{"compound": "Cr2PoTe2", "space_group": "P-1, No. 2", "method": "r2SCAN", "formation energy [eV/atom]": -0.37}
{"compound": "Ca8FeBi3ON2", "space_group": "P4/mmm, No. 123", "method": "r²SCAN+rVV10", "formation energy [eV/atom]": -1.31}
{"compound": "CaNiMoO6 (calcium nickel molybdenum oxide)", "space_group": "P-1, No. 2", "method": "r²SCAN+U", "formation energy [eV/atom]": -1.97}
{"compound": "V2AlAs3 (vanadium aluminum arsenide)", "space_group": "Cm, No. 8", "method": "r²SCAN+rVV10", "formation energy [eV/atom]": -0.39}